Calculated properties

Task: estimate the DFT-PBEsol result for CaFe4Ta [F-43m] (+1% biaxial strain in the (001) plane).
Answer: N(E) within ~0.2 eV of EF 0.756 states/eV per atom, spin polarisation in the vicinity of the Fermi level 15.86 %, largest on-site spin moment 1.722 Bohr magnetons, E_strain 1.547 meV/atom and avg. in-plane stress (+ = tension) 1.935 GPa